1. IrTaCa (space group P4/nmm): PET-OMat-S (machine-learned potential) elastic stiffness coefficient c44 20.99 GPa, Poisson's ratio (Voigt–Reuss–Hill average) 0.342, aggregate compressional wave velocity V_P 3.544 km/s, transverse wave speed c_T in a polycrystalline solid 1.737 km/s, Debye temperature (elastic) 202.2 K
2. CuAg3Ge2Se2Te4 (space group P1): DFT-PBEsol Voigt–Reuss–Hill shear modulus 15.06 GPa, Young's modulus (Voigt–Reuss–Hill average) 41.23 GPa, highest Gamma-point phonon wavenumber of the calculated cell 235.2 cm-1, ΔE_mix vs. Cmc21 Ag2GeSeTe2 and Cmc21 Cu2GeSeTe2 2.563 meV per atom, Poisson's ratio (Voigt–Reuss–Hill average) 0.369, aggregate compressional wave velocity V_P 3.452 km/s
3. AlGa2In3P2As4 (space group P1): DFT-r2SCAN average electron effective mass 0.08 mₑ
4. ScAuTe2 (space group I-42d): DFT-PBEsol E_f -0.53 eV/atom